Computed values

SnCaAs2O8 (space group C2/m, no. 12), neutral vacancy on the Ca sublattice (V_Ca), 48-atom cell, from the pure elements / DFT (r2SCAN) / ΔEf: 11.4 eV
TlO3Br (space group R3m) / DFT (r2SCAN) (remark: doubtful) / cell length c: 8.174 Å; vs expt.: a = 6.149, c = 8.049 Å (KBrO3 type)
ScVO4 (scandium vanadate) (space group C2/c, no. 15) / DFT (r2SCAN) / unit cell dimension a: 6.875 Å / lattice parameter b: 10.63 Å / cell length c: 4.863 Å
Zr5Sn3S (space group P63/mcm), neutral Sn vacancy, 36-atom cell / r2SCAN+SOC / density of states within about 0.4 eV of the Fermi energy: 0.543 states/eV per atom
ordered Mg0.5Zn0.5S (space group P-4m2, no. 115), substitutional Sb impurity at the S site (Sb_S), 1 in 16 / DFT (LDA) / calculated max. energy gap near EF: 1.023 eV / calculated HOMO-LUMO gap: 0.229 eV
SrNi4P2 (space group P42/mnm) / DFT (LDA) / density of states within about 0.4 eV of the Fermi energy: 0.746 states/eV per atom
ZnY4Se3 (space group I4/mmm, no. 139), neutral vacancy on the Zn sublattice (V_Zn), 32-atom cell, from the pure elements / MACE-MPA-0 (machine-learned potential) / ΔEf: 1.1 eV
Ta2ZrC3 (space group C2/c, no. 15) / DFT (r2SCAN) / unit cell dimension a: 5.562 Å / lattice parameter b: 9.624 Å / cell length c: 5.550 Å / D_calc: 11.60 g cm⁻³ / average nearest-neighbour interatomic distance: 2.240 Å / conventional unit-cell parameter β: 109.5 deg
Cd3InAlO6 (space group R3m), neutral Cd vacancy (site 3 of 3), 33-atom cell / DFT (r2SCAN) / total spin magnetic moment of the cell: 2 Bohr magnetons / highest spin moment of any atom: 0.461 Bohr magnetons
Pd2Pt5Mg (space group I4/mmm, no. 139) / HSE12 / density of states within about 0.2 eV of the Fermi energy: 0.604 states/eV per atom
CuNiRu2 (space group P2/m, no. 10), neutral antisite Ni on the Cu sublattice (Ni_Cu), 32-atom cell / r2SCAN+rVV10 / density of states within about 0.4 eV of the Fermi energy: 1.200 states/eV per atom
Ga4Y3La (space group P4/mmm, no. 123), substitutional Al impurity at the Ga site (Al_Ga), 1 in 16 / MS-PBEl (remark: doubtful: it includes the strain energy of another functional's geometry) / energy of substitution: 0.5 eV
ringwoodite (magnesium orthosilicate), substitutional Sn impurity at the Mg site (Sn_Mg), 1 in 16 / DFT (r2SCAN) / energy of substitution: 7.0 eV
V3S4 (trivanadium tetrasulfide) (space group P6_3/m, no. 176), substitutional Cl impurity at the S site (Cl_S) (4-fold site), 12.5% Cl / hybrid DFT (HSE06) / density of states within about 0.4 eV of the Fermi energy: 0.155 states/eV per atom
AuLaSTe (space group Pbcm, no. 57), substitutional I impurity at the S site (I_S), 1 in 8 / DFT-PBEsol / calculated max. energy gap near EF: 0.602 eV / calculated HOMO-LUMO gap: 0.000 eV
ordered Cd0.25Zn0.75S (space group Cm, no. 8), (010) surface, 9.6 Å film / DFT (LDA) / electron affinity: 4.1 eV